Computed values

r2SCAN+U run on Na2FeF5 [C2/c] finished: distance to the convex hull = 11 meV per atom, mass density = 3.08 g/cc
r2SCAN meta-GGA run on NbMoN [P4/nmm] finished: modulus of elasticity in shear = 172 GPa, E-modulus = 435 GPa, Poisson's coefficient ν = 0.26, mass density = 9.05 g/cc, bulk modulus B = 304 GPa, universal anisotropy = 0.23
r2SCAN meta-GGA run on CsZnPdF5 [Imma] finished: density-of-states mass of conduction electrons = 2.8 m0, effective density of states in the conduction band at 300 K = 1.2e+20 per cm³, energy separation between the two lowest conduction bands = 0.25 eV, hole mass = 1.3 m0, hole DOS mass mdh = 2.8 m0, effective density of states for holes at T = 300 K = 1.2e+20 per cm³
r2SCAN meta-GGA run on Ca2Ni2Ge [C2/c] finished: absorption cross section per particle volume (C_abs/V) for a small sphere immersed in water, 400 to 700 nm = 23 μm²/μm³, absorption cross section per particle volume (C_abs/V) for a small sphere immersed in water, 700 to 1350 nm = 4.8 μm²/μm³
r2SCAN+U run on Mg30FeAlO32 [P4/mmm] finished: energy separation between the spin-up and spin-down valence band maxima = 1.13 eV, CBM offset between the two spin channels = 0.03 eV
r2SCAN meta-GGA run on Ca3AuSn3Ge2 [P-62m] finished: number of electrons in occupied 5d states per Au atom = 9.7, mean energy of the filled gold 5d states measured from the Fermi level = -5.29 eV, number of electrons in occupied 5s states per Sn atom = 1.6, mean energy of the filled tin 5s states measured from the Fermi level = -7.35 eV, number of electrons in occupied 5p states per Sn atom = 3.0, mean energy of the filled tin 5p states measured from the Fermi level = -3.28 eV
r2SCAN meta-GGA run on Y2AgAl [P4/mmm] finished: 11 component of the elastic stiffness tensor in Voigt notation = 98.0 GPa, 12 component of the elastic stiffness tensor in Voigt notation = 45.2 GPa, 13 component of the elastic stiffness tensor in Voigt notation = 57.3 GPa, 33 component of the elastic stiffness tensor in Voigt notation = 106 GPa, 44 component of the elastic stiffness tensor in Voigt notation = 48.1 GPa, 66 component of the elastic stiffness tensor in Voigt notation = 47.8 GPa
r2SCAN meta-GGA run on Zr12AgZn3 [P4/mmm] finished: L* value = 83, a* (CIELAB colour) = 0.00, b* = 7, CIELAB chroma C* = 7